{"formula": "MgRhPdZn", "sg": "F-43m", "case": "(110) surface, 4.3 Å film", "xc": "HSE06", "work function Φ [eV]": 4.2}
{"formula": "Ga3Ta5", "case": "(100)-oriented film, ~10 Å thick", "xc": "HSE06", "work function Φ [eV]": 4.4}
{"formula": "SrNi4P2", "sg": "P42/mnm", "case": "(001) surface, 3.5 Å film", "xc": "r2SCAN", "work function Φ [eV]": 3.1}
{"formula": "(001)-oriented PtNbGe surface", "sg": "Pnma, orthorhombic", "case": "7.5 Å thick", "xc": "HSE06", "work function Φ [eV]": 4.5}